Simulation summary

C-type O₃Y₂, yttrium-site aluminum complexed with the oxygen vacancy, charge +1, spin 1/2, on the Y site with 6 O at a mean 2.28 Å, about C1 symmetry, nucleus: O with 4 Y at 2.20 to 2.36 Å, 6.09 Å from the atom with the most spin by r2SCAN on HSE06 geometries (remark: in a test radical the isotropic part was over 25% off the all-electron value) => isotropic ¹⁷O hyperfine constant A_iso -11.3 MHz, ¹⁷O dipolar hyperfine coupling T (A∥ = a_iso + 2T) -1.54 MHz
O₄SiZr (I4₁/amd), oxygen vacancy complexed with an interstitial hydrogen atom, charge -2, spin 1/2, about C1 symmetry, nucleus: O with 1 Si at 1.62 Å and 2 Zr at 2.10 to 2.29 Å, 2.29 Å from the atom with the most spin by HSE06 hybrid DFT => isotropic ¹⁷O hyperfine constant A_iso -3.85 MHz, ¹⁷O dipolar hyperfine coupling T (A∥ = a_iso + 2T) -3.34 MHz, ¹⁷O quadrupole coupling constant -3.21 MHz, η_Q 0.73, spin-up minus spin-down electron count in the atom's Voronoi cell 0.033 electrons, spin-up minus spin-down p occupation in the atom's PAW sphere 0.011 electrons
alpha-Al₂O₃ (R3̄c), aluminum-site gallium complexed with the aluminum vacancy, charge -1, spin 1, about C1 symmetry, nucleus: O with 4 Al at 1.86 to 2.04 Å, 9.21 Å from the atom with the most spin by PBEsol on HSE06 geometries => isotropic ¹⁷O hyperfine constant A_iso -5.44 MHz, ¹⁷O dipolar hyperfine coupling T (A∥ = a_iso + 2T) -11.4 MHz, ¹⁷O quadrupole coupling constant -0.99 MHz, spin-up minus spin-down electron count in the atom's Voronoi cell 0.140 electrons
HfSiO4 (I41/amd), F on O's site next to F on O's site, charge +1, spin 1/2, about C2 symmetry, nucleus: O with 1 Si at 1.63 Å and 2 Hf at 2.13 to 2.31 Å, 3.22 Å from the atom with the most spin, mean of 2 alike by r2SCAN on HSE06 geometries (remark: this charge is never the stable one; in a test radical the isotropic part was over 25% off the all-electron value) => isotropic ¹⁷O hyperfine constant A_iso -6.08 MHz, ¹⁷O dipolar hyperfine coupling T (A∥ = a_iso + 2T) -1.43 MHz
baddeleyite (O₂Zr), zirconium-site iron, charge -2, spin 2, about C1 symmetry, nucleus: O with 3 Zr at 2.10 to 2.18 Å, 2.47 Å from the atom with the most spin by PBEsol on HSE06 geometries => isotropic ¹⁷O hyperfine constant A_iso -5.49 MHz, ¹⁷O dipolar hyperfine coupling T (A∥ = a_iso + 2T) -1.62 MHz, ¹⁷O quadrupole coupling constant 0.94 MHz, spin-up minus spin-down electron count in the atom's Voronoi cell 0.034 electrons
m-HfO₂, oxygen-site carbon complexed with an interstitial copper atom, charge 0, spin 1/2, on the O site with 4 Hf at a mean 2.20 Å, about C1 symmetry, nucleus: O with 3 Hf at 2.05 to 2.14 Å, 2.9 Å from the atom with the most spin by r2SCAN on HSE06 geometries (remark: in a test radical the isotropic part was over 25% off the all-electron value) => isotropic ¹⁷O hyperfine constant A_iso -9.71 MHz, ¹⁷O dipolar hyperfine coupling T (A∥ = a_iso + 2T) -4.25 MHz
hexagonal La₂O₃, lanthanum-site antimony, charge -1, spin 1/2, about Cs symmetry, nucleus: O with 3 La at 2.28 to 2.33 Å, 3.02 Å from the atom with the most spin by PBEsol on HSE06 geometries (remark: this charge is never the stable one) => isotropic ¹⁷O hyperfine constant A_iso -13.2 MHz, ¹⁷O dipolar hyperfine coupling T (A∥ = a_iso + 2T) -2.59 MHz, spin-up minus spin-down electron count in the atom's Voronoi cell 0.027 electrons
MgO, magnesium-site sodium complexed with magnesium-site titanium, charge -1, spin 1, about C2v symmetry, nucleus: O with 6 Mg at 2.10 to 2.11 Å, 4.69 Å from the atom with the most spin, mean of 4 alike by PBEsol on HSE06 geometries => isotropic ¹⁷O hyperfine constant A_iso -1.10 MHz, ¹⁷O dipolar hyperfine coupling T (A∥ = a_iso + 2T) -0.13 MHz, ¹⁷O quadrupole coupling constant 0.04 MHz, spin-up minus spin-down electron count in the atom's Voronoi cell 0.001 electrons
argutite (GeO₂), germanium-site iron, charge 0, spin 1, about D2h symmetry, nucleus: O with 1 Fe at 1.88 Å and 2 Ge at 1.89 Å, 1.88 Å from the atom with the most spin, mean of 2 alike by DD-PBE0 on HSE06 geometries => isotropic ¹⁷O hyperfine constant A_iso 1.04 MHz, ¹⁷O dipolar hyperfine coupling T (A∥ = a_iso + 2T) -3.68 MHz, ¹⁷O quadrupole coupling constant 8.39 MHz, spin-up minus spin-down electron count in the atom's Voronoi cell 0.012 electrons
HfO₄Zr (Pc), zirconium-site aluminum complexed with the oxygen vacancy, polar orthorhombic phase, Hf and Zr in alternate (001) planes, charge 0, spin 1/2, on the O site with 2 Hf and 2 Zr at a mean 2.19 Å, about C1 symmetry, nucleus: O with 2 Hf at 2.14 to 2.23 Å and 2 Zr at 2.16 to 2.24 Å, 2.24 Å from the atom with the most spin by r2SCAN on HSE06 geometries (remark: in a test radical the isotropic part was over 25% off the all-electron value) => isotropic ¹⁷O hyperfine constant A_iso -11.6 MHz, ¹⁷O dipolar hyperfine coupling T (A∥ = a_iso + 2T) -3.78 MHz
beta-Ga₂O₃, gallium-site aluminum complexed with gallium-site beryllium, charge 0, spin 1/2, on the Ga site with 4 O at a mean 1.84 Å and the Ga site with 6 O at a mean 2.00 Å, about C1 symmetry, nucleus: O with 1 Be at 1.60 Å and 2 Ga at 1.83 to 1.94 Å, 2.7 Å from the atom with the most spin, the lower in isotropic coupling's size of 2 such by DD-PBE0 on HSE06 geometries => isotropic ¹⁷O hyperfine constant A_iso -2.98 MHz, ¹⁷O dipolar hyperfine coupling T (A∥ = a_iso + 2T) -3.76 MHz, ¹⁷O quadrupole coupling constant 5.62 MHz, spin-up minus spin-down electron count in the atom's Voronoi cell 0.019 electrons
bixbyite In₂O₃, indium-site molybdenum complexed with an interstitial fluorine atom, charge 0, spin 1, on the In site with 6 O at a mean 2.19 Å, about C1 symmetry, nucleus: O with 1 Mo at 1.96 Å and 2 In at 2.10 to 2.17 Å, 1.96 Å from the atom with the most spin by HSE06 hybrid DFT => isotropic ¹⁷O hyperfine constant A_iso -0.71 MHz, ¹⁷O dipolar hyperfine coupling T (A∥ = a_iso + 2T) -2.81 MHz, ¹⁷O quadrupole coupling constant 3.91 MHz, η_Q 0.53, spin-up minus spin-down electron count in the atom's Voronoi cell 0.041 electrons, spin-up minus spin-down p occupation in the atom's PAW sphere 0.007 electrons
tetragonal O₃SrTi, titanium-site silver, charge 0, spin 1/2, about C1 symmetry, nucleus: O with 1 Ti at 1.87 Å, 1 Ag at 2.10 Å and 3 Sr at 2.57 to 2.78 Å, 2.1 Å from the atom with the most spin by r2SCAN on HSE06 geometries (remark: this charge is never the stable one; some of the distortion may be the host's own; in a test radical the isotropic part was over 25% off the all-electron value) => isotropic ¹⁷O hyperfine constant A_iso -88.2 MHz, ¹⁷O dipolar hyperfine coupling T (A∥ = a_iso + 2T) -33.3 MHz
rutile O₂Sn, tin-site palladium, charge +1, spin 1/2, about C2v symmetry, nucleus: O with 1 Pd at 1.95 Å and 2 Sn at 2.10 Å, 3.9 Å from the atom with the most spin by r2SCAN on HSE06 geometries (remark: in a test radical the isotropic part was over 25% off the all-electron value) => isotropic ¹⁷O hyperfine constant A_iso -14.2 MHz, ¹⁷O dipolar hyperfine coupling T (A∥ = a_iso + 2T) -22.5 MHz
h-BN (P6₃/mmc), nitrogen-site oxygen complexed with the boron vacancy, at the measured lattice, charge -1, spin 1/2, about C2v symmetry, nucleus: O with 2 B at 1.36 to 1.37 Å, part of the defect, 2.71 Å from the atom with the most spin by r2SCAN on HSE06 geometries (remark: in a test radical the isotropic part was over 25% off the all-electron value) => isotropic ¹⁷O hyperfine constant A_iso 5.58 MHz, ¹⁷O dipolar hyperfine coupling T (A∥ = a_iso + 2T) 0.27 MHz
InGaZnO4 (P2/m), W on In's site next to Zn on Ga's site, Ga and Zn ordered in rows, charge 0, spin 1, on the In site with 6 O at a mean 2.19 Å, about Cs symmetry, nucleus: O with 1 Zn at 2.02 Å, 1 W at 2.03 Å and 2 In at 2.21 to 2.23 Å, 2.03 Å from the atom with the most spin, mean of 2 alike by DD-PBE0 on HSE06 geometries (remark: sensitive to the k-mesh) => isotropic ¹⁷O hyperfine constant A_iso -1.97 MHz, ¹⁷O dipolar hyperfine coupling T (A∥ = a_iso + 2T) -2.43 MHz, ¹⁷O quadrupole coupling constant 0.89 MHz, spin-up minus spin-down electron count in the atom's Voronoi cell 0.047 electrons
rutile (O₂Ti), titanium-site chromium, charge 0, spin 1, about C2 symmetry, nucleus: O with 2 Ti at 1.93 to 1.96 Å and 1 Cr at 1.94 Å, 1.94 Å from the atom with the most spin, mean of 2 alike by DD-PBE0 on HSE06 geometries => isotropic ¹⁷O hyperfine constant A_iso 1.93 MHz, ¹⁷O dipolar hyperfine coupling T (A∥ = a_iso + 2T) 1.77 MHz, ¹⁷O quadrupole coupling constant -2.49 MHz, spin-up minus spin-down electron count in the atom's Voronoi cell 0.013 electrons
AsGa, arsenic-site nitrogen complexed with arsenic-site oxygen, charge 0, spin 1/2, about Cs symmetry, nucleus: O with 3 Ga at 1.99 to 2.00 Å, part of the defect, 3.26 Å from the atom with the most spin by PBEsol on HSE06 geometries (remark: this charge is never the stable one) => isotropic ¹⁷O hyperfine constant A_iso -60.4 MHz, ¹⁷O dipolar hyperfine coupling T (A∥ = a_iso + 2T) -3.99 MHz, ¹⁷O quadrupole coupling constant 6.68 MHz, spin-up minus spin-down electron count in the atom's Voronoi cell 0.054 electrons
beta-N₄Si₃, nitrogen-site oxygen complexed with antisite silicon on the nitrogen sublattice, charge -1, spin 1/2, on the N site with 3 Si at a mean 1.74 Å and the N site with 3 Si at a mean 1.74 Å, about C1 symmetry, nucleus: O with 2 Si at 1.59 to 1.66 Å, part of the defect, 2.54 Å from the atom with the most spin by DD-PBE0 on HSE06 geometries => isotropic ¹⁷O hyperfine constant A_iso -54.0 MHz, ¹⁷O dipolar hyperfine coupling T (A∥ = a_iso + 2T) -7.73 MHz, ¹⁷O quadrupole coupling constant -4.56 MHz, spin-up minus spin-down electron count in the atom's Voronoi cell 0.072 electrons